First-principles data

HSE06 hybrid DFT gives TiSTe [P3m1] a calculated band gap of 0.0 eV.
r2SCAN meta-GGA gives In₂Sb₄O₈BrCl [I4/mmm] a hole mass (harmonic mean over directions) of 0.733 m_e.
DFT (PBEsol) gives WRuO₅ [C2/c] a density of states within about 0.4 eV of the Fermi level of 0.603 states/eV per atom, a spin polarisation near the Fermi level of -5.47 % and a largest spin moment on one atom of 0.181 μB.
r2SCAN meta-GGA predicts that SnAlMn [P4/nmm] (uudd state) has a magnetic moment of 0.0 μB per atom.
DFT-LDA gives Ni7Si [P-6m2] (remark: without LO-TO splitting) a highest zone-center phonon of 338 cm⁻¹.
r²SCAN-L gives CuMo₂Ti₃ [P4/mmm] a calculated band gap of 0.0 eV.
vdW-DF3-opt2 predicts that ordered ZnP₀.₅As₁.₅ [Cmc2₁] (remark: doubtful: the gap is so narrow that the bands may be inverted) has an electron effective mass of 0.34 electron masses.
PET-MAD-S 1.6 (machine-learned potential) gives BiSnTe₃ [P2₁/m] a bulk modulus of 26 GPa.